Computed values

Compound, Symmetry, System, Theory, Remark, Result
Al(CH3)2Cl adsorbed on Al-terminated Al3Ta(110) precovered with 5.7 I per nm², -, 1.4 nm² cell, rev-vdW-DF2, -, total net Bader charge summed over the adsorbate atoms -0.09 e; ΔΦ_ads -0.08 eV; largest harmonic frequency of the adsorbed species 3020 cm-1
"aqueous conversion of [Zr(H3SiO4)2(H2O)6]²⁺ (square antiprismatic, singlet, ligand bound by 2 O, protonated at O ×6) to [Zr(H3SiO4)2(H2O)5]²⁺ (pentagonal bipyramidal, singlet, ligand bound by 2 O, protonated at O ×6)", -, "balanced by liquid water; ligand, in any protonation state: silicate", ωB97M-V/SMD//B3LYP-D4 with 12 explicit outer waters and a learned potential's vibrations, not checked against measurements; unsure by about 10 kJ/mol, standard Gibbs free energy change at 25 °C 38.0 kJ mol⁻¹
reaction CH3OH* → CH3* + OH* on Ir(111) precovered with 1.9 (MeCp) per nm², -, cell cross-section 1.61 nm^2, rev-vdW-DF2, this method missed its lab check on clean surfaces' barriers; it binds differently on the clean surface; the clean surface's cell may differ in width, "ΔE_a,app (covered − clean), with gas-phase reference states -0.09 eV"
alpha-Al2O3, R-3c, "Ca on Al's site next to Si on Al's site, charge +2, spin 1, about C1 symmetry, nucleus: Al with 6 O at 1.80 to 2.15 Å, 5.86 Å from the atom with the most spin", DD-PBE0 on HSE06 geometries, -, e²qQ/h of ²⁷Al -7.06 MHz; integrated spin magnetization in the atom's Voronoi volume -0.008 electrons
alpha-quartz silica, -, "B at an interstitial site (Bᵢ), net spin moment: 0 μB for charge +3, 1 μB for charge +2", r2SCAN, one charge is never the lowest (negative U); an unsure charge correction; one vibration describes it poorly; such values missed their lab check, "HR factor, q = +3, starting at the q = +2 geometry 50; effective phonon energy at charge +3, +3/+2 configuration coordinate 64 meV; effective phonon energy at charge +2, +3/+2 configuration coordinate 45 meV"
bare GaN(10-10), -, "ordered monolayer of the phosphonic acid C12H27O3P (R-PO(OH)2 → RPO3H* + H*, R = dodecyl, H* on a surface anion)", r2SCAN+rVV10 on rev-vdW-DF2 geometries, "this kind of calculation missed its lab check; at one density or more, protons moved, so the layer isn't quite the equation's product", "surface coverage that minimizes the energy per molecule (out of 2.43, 3.04 and 4.06) 3.04 molecules/nm²"
β-ZrF₄(100) plus one ZrF₄ formula unit, -, "reaction Zr(CH3COO)3* + F* + CH3COOH(g) → Zr(CH3COO)4* + HF(g) at the added Zr atom (originally bonded to 6 F), 1.54 nm^2 surface supercell", RPBE//r2SCAN+rVV10, not checked against measurements; a state may be metastable; crowded by its periodic images, energy of reaction for ligand uptake 0.80 eV
amorphous In-Zn mixed oxide with a molar In-to-Zn ratio of 2:1, -, "O atom (bonded to 3 In and 1 Zn; 3.07 Å from the defect) at interstitial H (charge -1; as a hydroxyl; nearest metals Zn at 2.4 Å, In at 2.8 Å, In at 2.9 Å, In at 3.0 Å and In at 3.1 Å)", LAK on r2SCAN geometries, "such values missed their lab check; a learned potential made the glass; metals trap two of the electrons, and in HSE06 such forms are almost never as stable as charge +1", nuclear quadrupole coupling constant C_Q of ¹⁷O 1.93 MHz
gas-phase oxidative addition Ir(hfac)(CO) + CH₄ → IrH(hfac)(CH₃)(CO), -, hfac: hexafluoroacetylacetonate, r2SCAN-D4//ωB97X-D3(BJ), the same calculation in ωB97M-V missed its lab check on transition metals' reaction enthalpies, H(products) − H(reactants) at 298 K -134.8 kJ mol⁻¹
HfF₄(100) surface, -, "reaction Hf(NH2)4* → Hf vacancy + Hf(NH2)4(g) at a top Hf atom (originally bonded to 6 F), 1.52 nm^2 surface supercell", rev-vdW-DF2//r2SCAN+rVV10, not checked against measurements, energy cost of releasing the etch product from the surface into the gas phase 3.94 eV
interstitial H near the interface of orthorhombic Hf0.5Zr0.5O2(100) on amorphous Al2O3, -, "2.1 Å into the amorphous Al2O3 from interface 2, bonded to 1 O at charge +1, bonded to 1 Al at charge -1", HSE06, one site in one model; this method missed its lab check, "effective correlation energy U (negative for negative-U behavior), charge state 0 -3.58 eV"
reaction RhO(Cp)* → RhO* + (Cp)* on Rh(100), -, -, r2SCAN+rVV10//rev-vdW-DF2, this method puts whole depositions too far uphill; a bond is so stretched that an adsorbate may be little more than its pieces, "reaction energy E_rxn, non-interacting separate adsorbates -0.33 eV"
"Cl-terminated Si(100)-(2×1), one Cl per dimer atom", -, "etch step (*Si)SiCl3 + Br(g) → *Si• + SiBrCl3(g) (Br• breaking the last Si-Si back bond; once the site has reacted with 2 Cl2), 1.18 nm^2 surface supercell", rev-vdW-DF2//r2SCAN+rVV10, not checked against measurements; includes the strain of a crowded layer; without the halogen atom's spin-orbit coupling, E_ads of the reactant prior to reaction (more negative = stronger binding) -0.36 eV; ΔE (separated reactants → separated products) -3.64 eV
amorphous In-Ga-Zn oxide (In:Ga:Zn = 10:1:1), -, "Ga atom (bonded to 5 O; 1.35 Å from the defect) at an O vacancy (charge +2; the missing O was bonded to 2 In and 1 Ga; nearest metals Ga at 1.3 Å, In at 2.4 Å, In at 2.5 Å, Zn at 2.9 Å and In at 3.3 Å)", r2SCAN, such values missed their lab check; a learned potential made the glass; includes a lasting rearrangement of the glass, gallium-71 quadrupolar coupling C_Q -19.5 MHz; asymmetry parameter η of the electric field gradient tensor 0.81
gas-phase abstraction from RuH₂(PF₃)₄ by atomic chlorine to form RuH(PF₃)₄ and HCl, -, -, ωB97X-D3(BJ), -, first reactant's reacting Ru–H bond length 1.63 Å; Ru–H Mayer bond order in the first reactant (reacting bond) 0.80; atomic charge of Ru in the first reactant from Hirshfeld population analysis -0.03 e
"W(110) surface, no adsorbates or surface termination groups", -, "reaction Co(C5H5)(CO)* → Co(C5H5)* + CO* (further dissociation; following CoCp(CO)2 → Co(C5H5)(CO)* + CO*; the grafted Co is bonded to four W of the surface), periodic surface cell, 1.13 nm²", RPBE//r2SCAN+rVV10, not checked against measurements; its electronic state is in doubt, activation energy barrier (E_a) 0.44 eV